First-principles data

Cu$_3$Co$_3$Fe$_2$ in P4mm, tetragonal, Zn incorporated on the Cu sublattice (Zn$_\text{Cu}$) (next to 4 Co, 4 Cu and 4 Fe), doped with 16.7% zinc | r²SCAN | DOS within ~0.4 eV of E$_F$: 0.670 states/eV per atom | spin polarization near E$_F$: -58.71 % | total spin magnetic moment of the cell: 21.73 Bohr magnetons | maximum spin magnetic moment on a single atom: 2.912 Bohr magnetons
InAlP2 in R3m, neutral Al vacancy (site 2 of 4), 48-atom cell | r2SCAN+D3(BJ)-ATM (remark: doubtful: the moment doesn't fit the electron count, so bands are partly filled on this k-mesh) | total spin magnetic moment of the cell: 2.75 Bohr magnetons | maximum spin magnetic moment on a single atom: 0.314 Bohr magnetons
LiBiSeTe in Pmn21 | GGA-PBEsol | B$_0$: 30 GPa
Li$_2$NaRbO$_2$ in Pmn2$_1$, orthorhombic, (1 0 0)-oriented surface, t$_{film}$ = 3.4 Å | GGA-PBE | VBM depth below vacuum: 2.83 eV